Simulation summary

bare TiN(100) surface, reaction TiI4 → TiI3* + I* at a full inhibitor layer of aniline (bound by aniline → C6H6N* + ½ H2; 4.5 per nm²), slab cell with a surface area of 1.78 nm² | r2SCAN+rVV10 (remark: an unconfirmed saddle) | transition-state Bader charge of the reacting I atom: -0.59 e
Ru (0001), bare, reaction [C3H3N2]* + Ru(tmm)(CO)3 → [C3H3N2]Ru(tmm)(CO)2* + CO (Ru(tmm)(CO)3 = tricarbonyl(trimethylenemethane)ruthenium) at a full inhibitor layer of imidazole (bound by imidazole → C3H3N2* + ½ H2; 4.4 per nm²), less one molecule per cell,, in-plane cell area 1.57 nm², pressure of the gas 10 Pa | transition-state theory on optB88-vdW//r2SCAN+rVV10 (remark: not checked against measurements; from a constrained structure, not a true saddle; other bonds change too; the top may be a constrained point on the way into the layer; with estimated vibrations) | common logarithm of the net per-site reaction rate in s⁻¹ at 150 °C, competition from other reactions ignored: -11.6 | common logarithm of the net per-site reaction rate in s⁻¹ at 250 °C, competition from other reactions ignored: -9.7 | common logarithm of the net per-site reaction rate in s⁻¹ at 350 °C, competition from other reactions ignored: -8.3
Cu (111), bare, reaction HfCp(NMe2)3 → C11H22HfN3* + H* (by C-H scission; HfCp(NMe2)3 = (cyclopentadienyl)tris(dimethylamido)hafnium) at a full inhibitor layer of isopropanol (bound by iPrOH → C3H7O* + ½ H2; 3.4 per nm²), slab cell with a surface area of 1.48 nm² | r2SCAN+rVV10 (remark: not checked against measurements; a product has no bond to the surface, and might desorb; the inhibitors move aside, over an unknown barrier) | reaction energy from the separated reactants to the adsorbed products: 0.39 eV
W (110), bare, reaction Hf(NMe2)4 → C8H23HfN4* + H* (by C-H scission; Hf(NMe2)4 = tetrakis(dimethylamido)hafnium) at a full inhibitor layer of (tert-butyl)(dimethylamino)dimethylsilane (bound by SiMe2(tBu)(NMe2) → SiC8H20N* + ½ H2; 2.0 per nm²), slab cell with a surface area of 1.48 nm² | rev-vdW-DF2//r2SCAN+rVV10 (remark: not checked against measurements; the inhibitors move aside, over an unknown barrier) | saddle-point energy relative to the isolated reactants: 1.94 eV | activation energy from the adsorbed state: 2.57 eV | transition-state energy difference between the inhibited and uninhibited surfaces (inhibited − uninhibited, each at its best site): 4.98 eV